Computed values

- rhombohedral CdHgSTe [R3m]: GGA-PBEsol calculated energy gap between occupied and unoccupied states 0.000 eV
- InGa3Te4 [P3m1]: PBEsol+D3(BJ) calculated energy gap between occupied and unoccupied states 0.166 eV
- InGa3Te2Se2 [P3m1], neutral Te vacancy (next to 3 Ga), 32-atom cell: PBE+D3(BJ) calculated energy gap between occupied and unoccupied states 0.000 eV
- Br2Pb, antimony dopant on a lead site in a sheet, x_Sb = 25%: HSE calculated energy gap between occupied and unoccupied states 1.379 eV, net μ_spin per cell 1 Bohr magnetons, largest local magnetic moment (spin contribution) 0.408 Bohr magnetons
- Mo2SeTe3 [P3m1], neutral Te vacancy (site 1 of 3), 24-atom cell: r2SCAN+rVV10 calculated energy gap between occupied and unoccupied states 0.000 eV
- Cd5ZnS2Se4 [P3m1], neutral Se-on-S antisite (site 1 of 2), 36-atom cell: PBE0@PBE (remark: doubtful) calculated energy gap between occupied and unoccupied states 2.232 eV
- Ga2InN3 [P-3m1], Pb substituting for In, 1 in 4: LDA calculated energy gap between occupied and unoccupied states 0.000 eV
- rhombohedral AlInPSb [R3m]: GGA-PBE calculated energy gap between occupied and unoccupied states 0.050 eV
- trigonal AlAsGa2Sb2 [P3m1], neutral antimony monovacancy (next to 3 Al and 1 Ga), 24 atoms per supercell: MS2 calculated energy gap between occupied and unoccupied states 0.000 eV
- hexagonal Mo3Te8W [P-6m2], antimony dopant on a tellurium site (site 2 of 4), x_Sb = 12.5%: rev-vdW-DF2 calculated energy gap between occupied and unoccupied states 0.000 eV
- VS2O8 [R3]: HSE calculated energy gap between occupied and unoccupied states 1.534 eV, largest local magnetic moment (spin contribution) 0.873 Bohr magnetons
- trigonal AlInN2 [P3m1], oxygen dopant on a nitrogen site (next to 1 Al and 3 In), (0001) biaxial strain ε∥ = +1% (ordered-cell indexing), 25% O: GGA-PBEsol calculated energy gap between occupied and unoccupied states 0.000 eV
- Ga3AlP2Sb2 [Cm], Sn substituting for Sb (next to 2 Al and 2 Ga), 1 in 8: r²SCAN calculated energy gap between occupied and unoccupied states 0.000 eV
- orthorhombic Hg2MgS4Zn [Pmm2], arsenic dopant on a sulfur site (next to 4 Hg), x_As = 25%: HSE calculated energy gap between occupied and unoccupied states 0.000 eV
- rhombohedral Al2NP [R3m], silicon dopant on an aluminum site (4-fold site), x_Si = 25%: r²SCAN calculated energy gap between occupied and unoccupied states 0.000 eV
- Mn5O8 [C2/m], neutral O interstitial, 26-atom cell: GGA-PBE (remark: doubtful: this method may have relaxed the cell to another structure than the given one) calculated energy gap between occupied and unoccupied states 0.000 eV